Computed values

## Mg3CdTe4 (P-43m), Cu on Cd's site, an ordered alloy
r2SCAN+rVV10 results
QTAIM charge of the Cu atom with the defect in the +1 charge state: 0.36 e
QTAIM charge of the Cu atom with the defect in the 0 charge state: 0.36 e
QTAIM charge of the Cu atom with the defect in the -1 charge state: 0.25 e